[DFT (PBEsol)] orthorhombic FeNiB2 (010) (space group Amm2), 5.7 Å thick: average DOS within approximately ±0.2 eV of the Fermi level = 0.532 states/eV per atom, spin polarization ratio near the Fermi energy = -23.78 %, largest on-site spin moment = 1.907 μ_B
[PBE+rVV10L] orthorhombic TiMo (100) (space group Cmmm), 14.3 Å thick: average DOS within approximately ±0.2 eV of the Fermi level = 1.328 states/eV per atom
[DFT (PBE)] monoclinic Ti2SiGe (space group C2/m): average DOS within approximately ±0.2 eV of the Fermi level = 0.506 states/eV per atom, average v_F = 3.548 10⁵ m/s
[DFT (PBEsol)] CrFe2, (10-10) slab, ~10 Å slab cut parallel to {211} of the cubic parent structure, with Ru occupying the outermost Fe sites (remark: doubtful): average DOS within approximately ±0.2 eV of the Fermi level = 1.087 states/eV per atom, spin polarization ratio near the Fermi energy = -6.68 %, largest on-site spin moment = 1.921 μ_B
[PBE+D3(BJ)] InGaPSb (space group R3m): average DOS within approximately ±0.2 eV of the Fermi level = 0.152 states/eV per atom, average v_F = 3.638 10⁵ m/s
[DFT (PBE)] gamma-TiAl (space group P4/mmm), (110) surface, 6.0 Å film: average DOS within approximately ±0.2 eV of the Fermi level = 1.272 states/eV per atom
[optB86b-vdW] HfSeTe (space group P3m1), sheet, 3 layers: average DOS within approximately ±0.2 eV of the Fermi level = 0.195 states/eV per atom
[PBE+D4] BAlSb2 (space group R3m) (remark: doubtful): average DOS within approximately ±0.2 eV of the Fermi level = 0.047 states/eV per atom
[DFT (LDA)] hexagonal TiCoSi (10-10) (space group P-62m), 5.2 Å thick: average DOS within approximately ±0.2 eV of the Fermi level = 1.238 states/eV per atom
[DFT (r2SCAN)] orthorhombic Ni2CuSn (100) (space group Ama2), 6.4 Å thick: average DOS within approximately ±0.2 eV of the Fermi level = 0.609 states/eV per atom
[DFT (PBEsol)] MnCo (space group P-6m2), (11-20) surface, 7.3 Å film (remark: doubtful): average DOS within approximately ±0.2 eV of the Fermi level = 2.023 states/eV per atom
[DFT (LDA)] trigonal VSSe (space group P3m1), 2D form, 4-layer: average DOS within approximately ±0.2 eV of the Fermi level = 0.796 states/eV per atom
[DFT (r2SCAN)] orthorhombic TiVGe2Si2 (space group F222): average DOS within approximately ±0.2 eV of the Fermi level = 0.322 states/eV per atom
[DFT (PBE)] orthorhombic HfZrN (100) (space group Pmn21), 8.2 Å thick: average DOS within approximately ±0.2 eV of the Fermi level = 0.808 states/eV per atom
[revPBE] Ag, (111) slab, ~12 Å thick, outermost Ag replaced by Cu: average DOS within approximately ±0.2 eV of the Fermi level = 0.308 states/eV per atom
[DFT (PBEsol)] TaN, (10-10) film, about 8 Å thick: average DOS within approximately ±0.2 eV of the Fermi level = 0.375 states/eV per atom
[DFT (LDA)] Fe2NiNO (space group I4mm), (110) surface, 5.9 Å film: average DOS within approximately ±0.2 eV of the Fermi level = 0.993 states/eV per atom, spin polarization ratio near the Fermi energy = -50.87 %, largest on-site spin moment = 3.384 μ_B
[DFT (LDA)] cubic NiSi2 (space group Fm-3m): average DOS within approximately ±0.2 eV of the Fermi level = 0.295 states/eV per atom, average v_F = 6.763 10⁵ m/s
[r2SCAN+D3(BJ)] WReS4 (space group C2/m), sheet, 2 layers: average DOS within approximately ±0.2 eV of the Fermi level = 0.458 states/eV per atom
[DFT (LDA)] hexagonal ZrTi2 (11-20) (space group P-6m2), 9.4 Å thick: average DOS within approximately ±0.2 eV of the Fermi level = 1.623 states/eV per atom
[DFT (PBE)] tetragonal PtCuAl4 (101) (space group P4/mmm), 10.1 Å thick: average DOS within approximately ±0.2 eV of the Fermi level = 0.402 states/eV per atom
[DFT (r2SCAN)] Co2CuAl, (001) slab, slab thickness of about 8 Å, indexed in the ordered cell, Al atoms nearest the surface replaced with Zn: average DOS within approximately ±0.2 eV of the Fermi level = 0.644 states/eV per atom, spin polarization ratio near the Fermi energy = -35.70 %, largest on-site spin moment = 1.868 μ_B
[optB88-vdW] tetragonal Ti2CN (110) (space group P4/mmm), 10.7 Å thick: average DOS within approximately ±0.2 eV of the Fermi level = 0.338 states/eV per atom
[DFT (r2SCAN)] Ba3Al2Si2, (010) film, about 10 Å thick: average DOS within approximately ±0.2 eV of the Fermi level = 0.638 states/eV per atom
[DFT (PBEsol)] L12 Ni3Fe (111), 4.0 Å thick: average DOS within approximately ±0.2 eV of the Fermi level = 1.126 states/eV per atom, largest on-site spin moment = 2.844 μ_B
[DFT (LDA)] PtNi3 (space group C2/m), (100) surface, 8.5 Å film: average DOS within approximately ±0.2 eV of the Fermi level = 1.792 states/eV per atom, spin polarization ratio near the Fermi energy = -74.84 %, largest on-site spin moment = 0.741 μ_B
[DFT (PBE)] cubic K (111) (space group Im-3m), 10.6 Å thick: average DOS within approximately ±0.2 eV of the Fermi level = 0.985 states/eV per atom
[RPBE] CsCl-type RuSi (110), 12.4 Å thick: average DOS within approximately ±0.2 eV of the Fermi level = 0.279 states/eV per atom
[DFT (PBE)] hexagonal Ti3Se4 (0001) (space group P63/m), 8.9 Å thick: average DOS within approximately ±0.2 eV of the Fermi level = 0.847 states/eV per atom
[PW91] tetragonal TaNbC2 (space group P4/mmm): average DOS within approximately ±0.2 eV of the Fermi level = 0.334 states/eV per atom, average v_F = 8.605 10⁵ m/s
[DFT (PBE)] W3Ni (space group Pm-3m), (111) surface, 11.2 Å film: average DOS within approximately ±0.2 eV of the Fermi level = 0.951 states/eV per atom
[DFT (PBE)] orthorhombic PdNiGe2 (100) (space group Pmn21), 5.2 Å thick: average DOS within approximately ±0.2 eV of the Fermi level = 0.429 states/eV per atom